Calculated properties

According to DFT (r2SCAN), an O atom (bonded to 1 In, 1 Ga and 2 Zn; 3.56 Å from the defect) at an O vacancy (charge 0; the missing O was bonded to 1 In, 1 Ga and 2 Zn; nearest metals Ga at 1.8 Å, In at 2.3 Å, Zn at 2.5 Å, Zn at 2.5 Å and Zn at 3.2 Å) in amorphous-phase InGaZnO4 (remark: such values missed their lab check; a learned potential made the glass) has a NQCC C_Q for ¹⁷O of -2.22 MHz and an electric-field-gradient (EFG) asymmetry η of 0.76.
According to HSE06 on r²SCAN geometries, an O atom (of a hydroxyl; neighbours Zn at 1.90 Å (which has 4 O), In at 2.34 Å (4 O); H at 0.971 Å; 0.97 Å from the defect) at interstitial H (charge -1; as a hydroxyl; nearest metals Zn at 2.3 Å, Zn at 2.4 Å, In at 2.7 Å, In at 2.7 Å and In at 3.1 Å) in amorphous oxide with a metal composition of In:Ga:Zn = 5:1:6 (remark: such values missed their lab check; a learned potential made the glass; metals trap two of the electrons, and in HSE06 such forms are almost never as stable as charge +1; includes a lasting rearrangement of the glass; the sign means little, as η is near 1) has a NQCC C_Q for ¹⁷O of -6.35 MHz and an electric-field-gradient (EFG) asymmetry η of 0.99.
According to HSE06 on r²SCAN geometries, an O atom (bonded to 2 In and 1 Zn; 3.35 Å from the defect) at interstitial H (charge -1; as H on metal; nearest metals Zn at 1.7 Å, In at 1.8 Å, In at 3.1 Å, Zn at 3.1 Å and In at 3.3 Å) in a-In-Zn-O (cation ratio In:Zn = 1:1) (remark: such values missed their lab check; a learned potential made the glass; usually not the lowest form at this charge; includes a lasting rearrangement of the glass) has a NQCC C_Q for ¹⁷O of 5.13 MHz.
At the LAK on r²SCAN geometries level, an O atom (bonded to 3 In; to 3 In and 1 Zn without the defect; 3.50 Å from the defect) at interstitial H (charge -1; as a hydroxyl; nearest metals In at 2.3 Å, Zn at 2.4 Å, In at 2.6 Å, In at 2.7 Å and In at 3.4 Å) in amorphous oxide with a metal composition of In:Ga:Zn = 4:1:1 (remark: such values missed their lab check; a learned potential made the glass; it may ionize in a larger cell; metals trap two of the electrons, and in HSE06 such forms are almost never as stable as charge +1; includes a lasting rearrangement of the glass) shows a NQCC C_Q for ¹⁷O of 4.02 MHz.
According to HSE06 on r²SCAN geometries, an O atom (bonded to 1 In and 3 Zn; 3.90 Å from the defect) at interstitial H (charge -1; as H on metal; nearest metals Zn at 1.7 Å, In at 1.9 Å, Zn at 2.6 Å, Zn at 2.8 Å and Zn at 3.2 Å) in a-In-Zn-O (cation ratio In:Zn = 1:3) (remark: such values missed their lab check; a learned potential made the glass; usually not the lowest form at this charge) has a NQCC C_Q for ¹⁷O of 1.70 MHz.
At the LAK on r²SCAN geometries level, an O atom (bonded to 3 In and 1 Zn; 3.98 Å from the defect) at interstitial H (charge +1; as a hydroxyl; nearest metals In at 2.4 Å, In at 2.8 Å, Zn at 2.8 Å, In at 2.8 Å and In at 2.9 Å) in amorphous oxide with a metal composition of In:Ga:Zn = 3:1:1 (remark: such values missed their lab check; a learned potential made the glass) shows a NQCC C_Q for ¹⁷O of 2.25 MHz.
According to LAK on r²SCAN geometries, an O atom (bonded to 1 In, 1 Ga and 1 Zn; 2.73 Å from the defect) at an O vacancy holding two H (charge 0; as two H on metals; the missing O was bonded to 2 In and 1 Zn; nearest metals In at 2.0 Å, Zn at 2.3 Å, In at 2.4 Å, Ga at 2.8 Å and Ga at 3.4 Å) in amorphous oxide with a metal composition of In:Ga:Zn = 3:2:1 (remark: such values missed their lab check; a learned potential made the glass) has a NQCC C_Q for ¹⁷O of -3.43 MHz.
At the DFT (r2SCAN) level, an O atom (bonded to 2 Ga and 1 Zn; 3.91 Å from the defect) at interstitial H (charge +1; as a hydroxyl; nearest metals Zn at 2.3 Å, In at 2.5 Å, Zn at 2.6 Å, In at 2.6 Å and In at 2.8 Å) in amorphous oxide with a metal composition of In:Ga:Zn = 2:2:1 (remark: such values missed their lab check; a learned potential made the glass) shows a NQCC C_Q for ¹⁷O of 6.19 MHz and an electric-field-gradient (EFG) asymmetry η of 0.63.
At the HSE06 on r²SCAN geometries level, an O atom (bonded to 3 In; to 4 In without the defect; 1.56 Å from the defect) at interstitial H (charge -1; as a hydroxyl; nearest metals In at 2.4 Å, In at 2.5 Å, In at 2.6 Å, In at 2.8 Å and In at 3.1 Å) in amorphous-phase In2O3 (remark: such values missed their lab check; a learned potential made the glass; the structure isn't a minimum in HSE06; metals trap two of the electrons, and in HSE06 such forms are almost never as stable as charge +1; includes a lasting rearrangement of the glass) shows a NQCC C_Q for ¹⁷O of 3.08 MHz.
According to LAK on r²SCAN geometries, an O atom (bonded to 1 In and 2 Ga at 1.93 to 2.05 Å) in amorphous In-Ga oxide (In:Ga = 2:1) (defect-free, quenched sample 2) (remark: such values missed their lab check; a learned potential made the glass) has a NQCC C_Q for ¹⁷O of 5.38 MHz.
At the HSE06 on r²SCAN geometries level, an O atom (bonded to 1 In and 3 Zn; 2.82 Å from the defect) at an O vacancy holding two H (charge 0; as two H on metals; the missing O was bonded to 1 In, 1 Ga and 1 Zn; nearest metals Zn at 1.5 Å, Ga at 2.0 Å, In at 2.2 Å, Ga at 2.8 Å and Zn at 3.7 Å) in amorphous oxide with a metal composition of In:Ga:Zn = 2:1:1 (remark: such values missed their lab check; a learned potential made the glass) shows a NQCC C_Q for ¹⁷O of -2.19 MHz.
According to HSE06 on r²SCAN geometries, an O atom (bonded to 2 In and 1 Ga; 3.55 Å from the defect) at an O vacancy (charge +2; the missing O was bonded to 1 In, 1 Ga and 2 Zn; nearest metals Zn at 2.4 Å, In at 2.4 Å, Zn at 2.6 Å, Ga at 2.8 Å and Ga at 3.6 Å) in amorphous In-Ga-Zn oxide (In:Ga:Zn = 1:1:2) (remark: such values missed their lab check; a learned potential made the glass; includes a lasting rearrangement of the glass) has a NQCC C_Q for ¹⁷O of 5.43 MHz.
At the LAK on r²SCAN geometries level, an O atom (bonded to 2 Ga and 1 Zn; 2.92 Å from the defect) at an O vacancy holding two H (charge 0; as two H on metals; the missing O was bonded to 3 Ga; nearest metals Ga at 1.9 Å, Ga at 2.0 Å, Ga at 2.4 Å, Ga at 3.3 Å and Ga at 3.4 Å) in a-Ga-Zn-O (cation ratio Ga:Zn = 2:1) (remark: such values missed their lab check; a learned potential made the glass) shows a NQCC C_Q for ¹⁷O of 5.19 MHz.
At the r²SCAN with semicore states level, an O atom (bonded to 2 In and 1 Zn at 1.92 to 2.07 Å) in amorphous In-Zn oxide (In:Zn = 2:1) (defect-free, quenched sample 1) (remark: such values missed their lab check; a learned potential made the glass) shows a NQCC C_Q for ¹⁷O of 5.38 MHz.
At the LAK on r²SCAN geometries level, an O atom (bonded to 1 In and 2 Ga; 2.79 Å from the defect) at interstitial H (charge -1; as a hydroxyl; nearest metals Ga at 2.5 Å, In at 2.6 Å, Ga at 2.7 Å, In at 2.7 Å and In at 3.5 Å) in a-In-Ga-O (cation ratio In:Ga = 1:2) (remark: such values missed their lab check; a learned potential made the glass; metals trap two of the electrons, and in HSE06 such forms are almost never as stable as charge +1; includes a lasting rearrangement of the glass) shows a NQCC C_Q for ¹⁷O of 4.95 MHz.
According to DFT (r2SCAN), an O atom (bonded to 3 Ga; 2.41 Å from the defect) at an O vacancy holding one H (charge +1; as H on metal; the missing O was bonded to 3 Ga; nearest metals Ga at 1.8 Å, Ga at 2.2 Å, Ga at 2.3 Å, Ga at 2.8 Å and Ga at 3.4 Å) in a-In-Ga-O (cation ratio In:Ga = 1:5) (remark: such values missed their lab check; a learned potential made the glass) has a NQCC C_Q for ¹⁷O of 5.73 MHz and an electric-field-gradient (EFG) asymmetry η of 0.60.